crystal & case & theory & remark & ⁷³Ge hyperfine principal value A$_1$ (ordered by increasing magnitude) [MHz] & intermediate-magnitude principal value of the ⁷³Ge hyperfine tensor [MHz] & largest-magnitude principal value of the ⁷³Ge hyperfine tensor [MHz] \\
\hline
rutile GeO$_2$ & W replacing Ge (W$_{Ge}$), charge +1, spin 1/2, about D2h symmetry, nucleus: Ge with 6 O at 1.87 to 1.94 Å, 3.47 Å from the atom with the most spin, mean of 4 alike & hybrid DFT (HSE06) & the isotropic part lacks core polarization & -10.9 & -11.0 & -12.2 \\
Ge & substitutional Pt (Pt$_{Ge}$), at the measured lattice, charge +1, spin 1/2, about C3v symmetry, nucleus: Ge with 1 Pt at 2.41 Å and 3 Ge at 2.44 to 2.48 Å, 2.41 Å from the atom with the most spin, mean of 3 alike & hybrid DFT (HSE06) & sensitive to the k-mesh; rough, as it's sensitive to the k-mesh; the isotropic part lacks core polarization & -2.84 & -3.48 & -7.61 \\